intermediate of the gas-phase ligand exchange Rh(hfac)(CO)2 + AlH(CH3)2 → RhH(CO)2 + Al(hfac)(CH3)2, singlet, with both the old and the new bonds; hfac: hexafluoroacetylacetonate; PBE0-D3(BJ)//ωB97X-D3(BJ) (remark: not checked against measurements); enthalpy minus the summed enthalpies of the isolated reactants, all at 298 K: -135.9 kJ mol⁻¹
an intermediate of the gas-phase ligand exchange InH2Cl + BH3 → InH3 + BH2Cl, singlet, with both the old and the new bonds; PW6B95-D3(BJ)//ωB97X-D3(BJ) (remark: not checked against measurements); enthalpy minus the summed enthalpies of the isolated reactants, all at 298 K: -87.4 kJ mol⁻¹
the reactant complex of the gas-phase protolysis Sc(Me-amd)Cp2 + N2H4 → Sc(NH2NH)Cp2 + HMe-amd, singlet; HMe-amd: N,N'-dimethylacetamidine, Me-amd: N,N'-dimethylacetamidinate; PBE0-D3(BJ)//ωB97X-D3(BJ) (remark: not checked against measurements); enthalpy minus the summed enthalpies of the isolated reactants, all at 298 K: -34.3 kJ mol⁻¹
the reactant complex of the gas-phase protolysis AlCl3 + CH3C(O)OH → Al(CH3C(O)O)Cl2 + HCl, singlet; ωB97M-V//ωB97X-D3(BJ) (remark: not checked against measurements); enthalpy minus the summed enthalpies of the isolated reactants, all at 298 K: -149.7 kJ mol⁻¹
pre-reaction complex of the gas-phase protolysis AlH(CH₃)F + HF → AlHF₂ + CH₄, singlet spin state; PBE0-D3(BJ)//ωB97X-D3(BJ) (remark: not checked against measurements); enthalpy minus the summed enthalpies of the isolated reactants, all at 298 K: -47.4 kJ mol⁻¹
entrance-channel complex of the gas-phase Rh(CH₂CHCH₂)(CO) + SiH₂Cl₂ → Rh(CH₂CHCH₂)(SiH₂Cl)Cl(CO) oxidative addition, singlet spin state; PW6B95-D3(BJ)//ωB97X-D3(BJ) (remark: not checked against measurements); enthalpy minus the summed enthalpies of the isolated reactants, all at 298 K: -133.0 kJ mol⁻¹
product adduct in the gas-phase ligand-exchange reaction of HfCl₄ with GeH₄ to give HfHCl₃ and GeH₃Cl, singlet spin state; r2SCAN-D4//ωB97X-D3(BJ) (remark: not checked against measurements); enthalpy minus the summed enthalpies of the isolated reactants, all at 298 K: 110.2 kJ mol⁻¹
intermediate local minimum on the potential energy surface of the gas-phase protolysis IrF₆ + PH₃ → Ir(PH₂)F₅ + HF, quartet, reactive bonds: old Ir-F and new H-F only; PW6B95-D3(BJ)//ωB97X-D3(BJ) (remark: not checked against measurements; strong spin-orbit coupling is left out); enthalpy minus the summed enthalpies of the isolated reactants, all at 298 K: -28.9 kJ mol⁻¹
pre-reaction complex of the gas-phase protolysis InCl₂F + HCl → InCl₃ + HF, singlet spin state; r2SCAN-D4//ωB97X-D3(BJ) (remark: not checked against measurements); enthalpy minus the summed enthalpies of the isolated reactants, all at 298 K: -48.7 kJ mol⁻¹
the product complex of the gas-phase protolysis Rh(CH2CHCHCH2)Cp + HBr → Rh(CH2CHCHCH2)Br + CpH, singlet; PBE0-D3(BJ)//ωB97X-D3(BJ) (remark: not checked against measurements); enthalpy minus the summed enthalpies of the isolated reactants, all at 298 K: -36.0 kJ mol⁻¹
product adduct in the gas-phase ligand-exchange reaction of ZrF₄ with GeH₄ to give ZrHF₃ and GeH₃F, singlet spin state; PW6B95-D3(BJ)//ωB97X-D3(BJ) (remark: not checked against measurements); enthalpy minus the summed enthalpies of the isolated reactants, all at 298 K: 107.5 kJ mol⁻¹
MoBr₄···Si₂Cl₆ precursor complex on the gas-phase silylation pathway to Mo(SiCl₃)Br₃ + SiBrCl₃, spin multiplicity 3; PBE0-D3(BJ)//ωB97X-D3(BJ) (remark: not checked against measurements); enthalpy minus the summed enthalpies of the isolated reactants, all at 298 K: -17.0 kJ mol⁻¹
the reactant complex of the gas-phase protolysis Ti(OH)2Br2 + H2O → Ti(OH)3Br + HBr, singlet; ωB97M-V//ωB97X-D3(BJ) (remark: not checked against measurements); enthalpy minus the summed enthalpies of the isolated reactants, all at 298 K: -41.9 kJ mol⁻¹
reaction intermediate on the gas-phase addition pathway from CrO₂Cl₂ and BCl₃ to CrO(BCl₂O)Cl₃, singlet state, old and new bonds both present; PW6B95-D3(BJ)//ωB97X-D3(BJ) (remark: not checked against measurements); enthalpy minus the summed enthalpies of the isolated reactants, all at 298 K: 49.5 kJ mol⁻¹
RC of the gas-phase abstraction step Cl + Al(N(CH₃)₂)3 → HCl + Al(CH₃NCH₂)(N(CH₃)₂)2, spin doublet; r2SCAN-D4//ωB97X-D3(BJ) (remark: not checked against measurements); enthalpy minus the summed enthalpies of the isolated reactants, all at 298 K: -308.6 kJ mol⁻¹
product complex of the gas-phase reaction Ru(cyclo[CHCHCHCHN])(EtCp) + Si(CH3)(OSiH3)3 → Ru(cyclo[CHCHCHCHN])(CH3) + Si(OSiH3)3(cyclo[C(CH2CH3)CHCHCHCH]), singlet; second reactant: a molecular model of a methyl; surface modeled: a low-k organosilicate; ωB97M-V//ωB97X-D3(BJ) (remark: not checked against measurements); enthalpy minus the summed enthalpies of the isolated reactants, all at 298 K: 167.4 kJ mol⁻¹
reactant complex of the gas-phase oxygen transfer Rh(EtCp) + N2O → RhO(EtCp) + N2, spin multiplicity 3; PBE0-D3(BJ)//ωB97X-D3(BJ) (remark: not checked against measurements); enthalpy minus the summed enthalpies of the isolated reactants, all at 298 K: -83.4 kJ mol⁻¹
an intermediate of the gas-phase ligand exchange Ru(CH3)Cp(CO)2 + AlCl3 → Ru(CH3)Cl(CO)2 + AlCpCl2, singlet, with both the old and the new bonds; PBE0-D3(BJ)//ωB97X-D3(BJ) (remark: not checked against measurements); enthalpy minus the summed enthalpies of the isolated reactants, all at 298 K: -25.3 kJ mol⁻¹
product complex of the gas-phase silylation Mo(CH2CHCH2)Cp(CO)2 + SiHCl3 → Mo(SiCl3)Cp(CO)2 + CH3CHCH2, singlet spin state; ωB97M-V//ωB97X-D3(BJ) (remark: not checked against measurements); enthalpy minus the summed enthalpies of the isolated reactants, all at 298 K: -57.2 kJ mol⁻¹
reactant complex of the gas-phase ligand exchange Ru(Me-amd)2(CO)2 + BCl3 → Ru(Me-amd)Cl(CO)2 + BCl2N(C(CH3)(NCH3))(CH3), singlet; Me-amd: N,N'-dimethylacetamidinate; PBE0-D3(BJ)//ωB97X-D3(BJ) (remark: not checked against measurements); enthalpy minus the summed enthalpies of the isolated reactants, all at 298 K: -114.3 kJ mol⁻¹
post-reaction complex of the gas-phase ligand exchange RhCl₃ + Al(N(CH₃)₂)3 → Rh(N(CH₃)₂)Cl₂ + Al(N(CH₃)₂)2Cl, singlet spin state; PBE0-D3(BJ)//ωB97X-D3(BJ) (remark: not checked against measurements; a ground state's spin is unsure); enthalpy minus the summed enthalpies of the isolated reactants, all at 298 K: -358.0 kJ mol⁻¹
reactant complex of the gas-phase reaction Ir(Me-amd)(CO)₂ + H₂O → IrH(Me-amd)(OH)(CO)₂ (oxidative addition), singlet; Me-amd: N,N'-dimethylacetamidinate; PW6B95-D3(BJ)//ωB97X-D3(BJ) (remark: not checked against measurements); enthalpy minus the summed enthalpies of the isolated reactants, all at 298 K: -21.9 kJ mol⁻¹
intermediate of the gas-phase ligand exchange Ti(CH3)2Cp2 + AlCl3 → Ti(CH3)2CpCl + AlCpCl2, singlet state, old and new bonds both present; ωB97M-V//ωB97X-D3(BJ) (remark: not checked against measurements); enthalpy minus the summed enthalpies of the isolated reactants, all at 298 K: -12.3 kJ mol⁻¹
intermediate in the gas-phase exchange of ligands between Pt(CH₂CHCH₂)₂ and Si₂H₆ to give PtH(CH₂CHCH₂) and CH₂CHCH₂SiH₂SiH₃, S = 0, has the new Pt–H bond and the Pt–C bond to be cleaved, lacks the other reacting bonds; PW6B95-D3(BJ)//ωB97X-D3(BJ) (remark: not checked against measurements); enthalpy minus the summed enthalpies of the isolated reactants, all at 298 K: -11.6 kJ mol⁻¹